Simulation summary

As measured, PbS (Fm-3m) has an electronic permittivity of 18.4 (NaCl type, 77 K) and a refractive index of 4.3 (at 632 nm, 298 K). We ran r2SCAN and r2SCAN+rVV10 on B1 PbS and found that its high-frequency dielectric constant is 14.4, its lattice contribution to the static dielectric constant is 179, its refractive index n is 3.79, its Δn is 0.000, its optical reflectivity at photon energies below E_g is 0.339 and its electronic part of the polarisability (α_el) is 10.2 Å³ per formula unit.
We ran r²SCAN on orthorhombic copper cobalt zirconium sulfide CuCoZrS4 [Imma, no. 74] (remark: has imaginary modes) and found that its high-frequency dielectric constant is 15.5, its refractive index n is 3.93, its Δn is 0.352, its optical reflectivity at photon energies below E_g is 0.353, its electronic part of the polarisability (α_el) is 24.7 Å³ per formula unit and its highest infrared-active longitudinal optical mode frequency is 403 1/cm.